| Crystal | Space group | System | Functional | Remark | Result |
|---|---|---|---|---|---|
| LiBaBO3 | P21/c | Ge_B, 1 out of 8 | r²SCAN+rVV10 | - | total spin moment ms of the cell 1 μ_B; largest single-site spin moment (m_max) 0.128 μ_B |
| Fe2Si | P-3m1 | - | PBEsol+DMFT | - | largest local d moment surviving at long times in the paramagnet 2.299 μ_B; max. d-shell μ_inst 2.571 μ_B |
| Ga2AlN3 | Pm | Mg_Al (site 2 of 2), 1 out of 8 | MACE-MPA-0 (machine-learned potential) | - | substitution energy E_sub 1.76 eV |
| LaSeO3F | P21/m | - | TASK | - | me* 3.78 m0 |
| Sc10HfZrAg8 | I4/mmm | - | DFT (PBEsol) | - | formation energy from the elements -0.23 eV atom⁻¹ |
| Hg2Zn3S3Se2 | R3m | I_Se (site 1 of 2), 1 out of 8 | SevenNet-l3i5+D3(BJ) (machine-learned potential) | - | substitution energy E_sub -0.13 eV |
| La2PdCu | Amm2 | (010) facet, 5.9 Å thick film | vdW-DF-cx | doubtful: it includes the strain energy of another functional's geometry | surface formation energy 1.33 J/m2 |
| IrIn3 | Pnma | - | DFT (PBEsol) | - | D(E) averaged from about 0.4 eV below to about 0.4 eV above EF 0.385 states/eV per atom |
| elpasolite-type K2LiFeF6 | - | neutral Li_Fe, 40 atoms/cell | DFT (PBEsol) | - | total spin moment ms of the cell 13 μ_B; largest single-site spin moment (m_max) 3.449 μ_B |
| BaBi4O6Cl2 | I4/mmm | neutral V_O (next to 2 Bi), 26-atom host supercell, chemical potentials taken from the elemental phases | MACE-MPA-0 (machine-learned potential) | doubtful: it includes the strain energy of another functional's geometry | formation energy E_f 2.18 eV |
| Ba2PdGa2 | C2/m | (001) facet, 10.6 Å thick film | DFT (PBEsol) | - | vacuum work function 2.49 eV |
| V5Al4 | I4/mmm | - | HSE06 hybrid DFT | - | D(E) averaged from about 0.4 eV below to about 0.4 eV above EF 0.389 states/eV per atom |
| InAlO3 | R3c | (11-20) facet, 7.7 Å thick film | GW (G₀W₀@r²SCAN) | - | theoretical minimum direct energy gap 4.184 eV |
| CdSiSb2 | I-42d | (110) facet, 4.5 Å thick film | HISS | - | ionization potential 5.53 eV |
| Cs4Au2AsSb | Amm2 | - | DFT (PBEsol) | - | theoretical widest band gap in the vicinity of the Fermi level 0.883 eV; theoretical energy gap between occupied and unoccupied states 0.883 eV |
| Cu4SnSb | F-43m | As_Sn, 1 out of 4 | WC | - | D(E) averaged from about 0.4 eV below to about 0.4 eV above EF 0.340 states/eV per atom |